gas-phase silylation MoCp2Cl2 + SiH4 → Mo(SiH3)CpCl2 + CpH by ωB97X-D3(BJ) → reaction entropy at 298 K and 1 bar 57.7 J/(mol K), zero-point contribution to the reaction enthalpy 1.0 kJ/mol
the gas-phase dissociation BMe(NMe2)⁺ → BMe + NMe2⁺ (rearranged) by ωB97M-V//ωB97X-D3(BJ) (remark: not checked against measurements) → dissociation energy at 0 K 4.24 eV